HSE06-D3(BJ)//r²SCAN+rVV10 with a CCSD(T) cluster correction gives the etch step (*O)3Si(OCH3) + HF(g) → (*O)3SiF + CH3OH(g) (HF replacing OCH3) on α-cristobalite SiO₂(101) with 4.9 OCH₃ per nm² (1.63 nm² cell) (remark: r2SCAN+rVV10 missed its lab check on barriers) an E_act (adsorbed reactants → TS) of 1.34 eV, a barrier height relative to the separated reactants of 0.92 eV and a reverse barrier height measured from the adsorbed product state of 1.53 eV. r²SCAN+rVV10 gives the ligand transfer F* + Zn(acac)2 → acac* + ZnF(acac), which hands acac to a top Zn atom (originally bonded to 4 F and 1 O) on F-terminated wurtzite ZnO(10-10) with 11.9 F/nm² (1.34 nm² cell) (remark: this method missed its lab check on barriers; a higher saddle may lie on the way; a lower path may exist; crowded by its periodic images; the saddle may be that of another motion; the surface is metastable, as it has a lower form) an E(TS) − E(adsorbed state) of 0.59 eV, a TS energy relative to separated reactants of -0.93 eV and an Ea,rev (from the adsorbed products) of 1.23 eV. rev-vdW-DF2//r²SCAN+rVV10 predicts that the etch step (*Ge)(*Si)GeCl2 + HCl(g) → (*Ge)GeCl3 + *SiH (HCl breaking the Ge-Si back bond; once the site has reacted with 1 HCl) on Si₀.₅Ge₀.₅(100)-2×1 with one Cl saturating the dangling bond of each dimer atom (at the Ge that starts bonded to Cl at 2.17, Cl at 2.18, Si at 2.41 and Ge at 2.45 Å, whose 2.41 Å bond breaks, 1.22 nm² cell) (remark: r2SCAN+rVV10 missed its lab check on barriers; a lower path may exist; includes the strain of a crowded layer; one random arrangement of the alloy) has an E_act (adsorbed reactants → TS) of 1.58 eV, a barrier height relative to the separated reactants of 1.39 eV, a reverse barrier of 1.78 eV and an overall activation barrier ΔE‡ (largest uphill difference between any state and a subsequent one) of 1.58 eV. r²SCAN+rVV10 gives the reaction O-H* + O-Ta(NtBu)(NEt2)2* → (O)2Ta(NtBu)(NEt2)* + HNEt2 (later ligand exchange; following O-H* + Ta(NtBu)(NEt2)3 → O-Ta(NtBu)(NEt2)2* + HNEt2; the grafted Ta is bonded to one O of the surface) on amorphous Ta₂O₅ with 4.7 OH groups per square nanometer (1.27 nm² cell) (remark: this method missed its lab check on barriers; may be largely strain; one patch of a glass that a learned potential made; other bonds change too; the starting surface has a lower form) an activation energy of 0.52 eV, an activation energy of the reverse reaction starting from the adsorbed products of 0.83 eV and an overall barrier height, largest energy difference between any state and a later, higher one, counting desorption of 0.64 eV.